crystal	symmetry	system	functional	remark	result
SnC₂N₂Se₂	P1̄, #2	at a pressure of 1 GPa	GW (G0W0@r2SCAN)	-	computed bandgap energy 3.4 eV
Ca₂IrNi₃P₄	P4̄m2, #115	at a pressure of 4 GPa	r2SCAN+SOC	-	DOS near E_F (about ±0.2 eV) 0.503 states/eV per atom
LaCu2BiO2Te2	Cmm2	-	DFT-HSE06	-	computed E_g (direct) 1.238 eV; median optical transition energy 4.298 eV
CdZn3O4	P-4m2	-0.75% biaxial strain in the (001) plane	rSCAN	-	volume 13 Å3/atom
AgSnBi	P4̄3m, #215	-	OFR2	-	computed bandgap energy 0.0 eV
Pu₂SOF₂	P4̄m2, #115	P4̄m2 atomic arrangement with 100% mixed pairs	DFT-PBEsol	doubtful	DOS near E_F (about ±0.4 eV) 1.775 states/eV per atom; spin polarisation in the vicinity of the Fermi level 100 %
TeSe3O	P1	+3% uniaxial strain along [010]	B3PW91	-	computed E_g (direct) 2.352 eV
CoFe₈Pd₃	P2/m, #10	-	DFT-PBEsol	-	total magnetic moment per atom 2.0 μ_B/atom
Ti₅N₄	I4/m, #87	-	DFT-r2SCAN	-	ΔE_f -1.8 eV atom⁻¹
Ba₄SiI₄	C2/m, #12	-	DFT (LDA)	doubtful: it includes the strain energy of another functional's geometry	ΔE_f -1.7 eV atom⁻¹
Ti2WMoS8	Pmm2	-	rev-vdW-DF2	-	ΔE_f -1.2 eV atom⁻¹
PdCu2Al3	P4/mmm	-0.8% biaxial strain in the (001) plane	DFT-PBEsol	doubtful	elastic strain energy 0.877 meV per atom
TaW₅Ti	Fmm2, #42	-	DFT-r2SCAN	-	volume 16 Å3/atom
NaRhF₆	R3̄, #148	-	SevenNet-l3i5 (machine-learned potential)	-	lowest q = 0 optical phonon frequency ν_opt (minus sign if imaginary) 71.86 cm^-1
C₂Cl₄N₃P	Cmcm, #63	at a pressure of 0.5 GPa	r2SCAN+D3(BJ)	-	computed bandgap energy 3.9 eV
AgCu₇	P6̄m2, #187	at a pressure of 12 GPa	PET-OMat-S (machine-learned potential)	-	volume 13 Å3/atom